Simulation summary

the protolysis reaction Sn(CH₃)₄(g) + CH₃C(O)OH(g) → Sn(CH₃C(O)O)(CH₃)₃(g) + CH₄(g) was studied in transition-state theory with Eckart tunneling on ωB97M-V//ωB97X-D3(BJ) (remark: this method missed its lab check on rates), where its decadic logarithm of the reaction rate constant in cm³ per molecule per second at 100 °C in the high-pressure limit equals -28.7, its decadic logarithm of the reaction rate constant in cm³ per molecule per second at 200 °C in the high-pressure limit equals -25.7, its decadic logarithm of the reaction rate constant in cm³ per molecule per second at 300 °C in the high-pressure limit equals -23.8 and its decadic logarithm of the reaction rate constant in cm³ per molecule per second at 400 °C in the high-pressure limit equals -22.3.